Simulation summary

## PdPtS2, thin film exposing the (100) face, t_film ≈ 9 Å, surface ∥ parent {101}_tet
PBE results
VBM depth below vacuum: 5.39 eV

## ZnTiMoO6 (space group Cm), (010) surface, 5.5 Å film
LDA results
VBM depth below vacuum: 7.46 eV

## wurtzite ZnSe (10-10) (space group P63mc), t_film = 6.9 Å
PBEsol results
VBM depth below vacuum: 5.68 eV
experiment: ZnSe (F-43m): ionisation energy = 6.82 eV (vacuum-cleaved surface)

## Ca4ZnO5 (space group I4/m), (110) surface, 5.3 Å film
RPBE results
VBM depth below vacuum: 2.59 eV

## NaYS2 (11-20) (space group R-3m), t_film = 7.9 Å
rSCAN results
VBM depth below vacuum: 5.27 eV

## B4 MgO (10-10), t_film = 11.4 Å
LDA results
VBM depth below vacuum: 5.75 eV
experiment: MgO (Fm-3m): ionisation energy = 9.1 eV (UPS)

## CdZnO2 (space group R3m), (11-20) surface, 10.1 Å film
PBEsol results
VBM depth below vacuum: 5.74 eV

## WMoSe4 (space group Pmma), 2D slab, thickness of 3 layers
PBE+D3(BJ) results
VBM depth below vacuum: 4.91 eV

## Ge6SiC (11-20) (space group P3m1), t_film = 3.9 Å
PBE results
VBM depth below vacuum: 4.63 eV

## SnPbS2 (110) (space group P4/mmm), t_film = 8.8 Å
LDA results
VBM depth below vacuum: 3.98 eV

## cubic TiS2 (001) (space group Fd-3m), t_film = 4.9 Å
PBE results
VBM depth below vacuum: 6.02 eV

## In2SeS (space group Cm), 2D slab, thickness of 3 layers
HSE06@PBE results
VBM depth below vacuum: 5.97 eV